DFT results

Task: estimate the DD-r²SCAN result for a Si_Al center in α-Al2O3 (net spin 0 μB at charge +1 and 1 μB at charge 0) (remark: one charge is never the lowest (negative U)).
Answer: (0/+) CTL above the VBM 8.70 eV and (0/+) CTL below the CBM 1.45 eV